Simulation summary

With DFT-PBEsol, we obtain for a (101)-oriented slab of ScZrSe (approximately 10 Å thick, indexed in the unit cell of the ordered structure) a work function Φ of 3.47 eV. With DFT-PBEsol, we obtain for the (010) surface of In2AsSb (C2/m) (10.1 Å film) a work function Φ of 4.49 eV. Calculations on the (110) surface plane of La₂ScAg (P4mm) (film thickness 10.0 Å) with r²SCAN+SOC yield a work function Φ of 2.91 eV. With DFT-r2SCAN, we obtain for the (001) surface plane of AlSn₄ (Ccce) (film thickness 6.6 Å) a work function Φ of 4.20 eV. Calculations on the (100) surface of RbO2F2 (C2/m) (6.7 Å film) with DFT-r2SCAN yield a work function Φ of 6.24 eV. With DFT-PBEsol, we obtain for the (110) surface plane of ZrAg₂In (P4mm) (film thickness 9.0 Å) a work function Φ of 4.16 eV. With DFT-PBEsol, we obtain for the (100) surface of CaNi2O5 (Pmmn) (8.9 Å film) (remark: doubtful: the cells may be in different spin or electronic states, so their differences needn't come from the stated change) a work function Φ of 4.29 eV. With DFT-PBEsol, we obtain for a (010)-oriented slab of Ta₃Mo₂Rh (thickness ≈ 13 Å, indexed as {110} in the underlying cubic cell, Cr substituted for the outermost Mo) a work function Φ of 4.61 eV.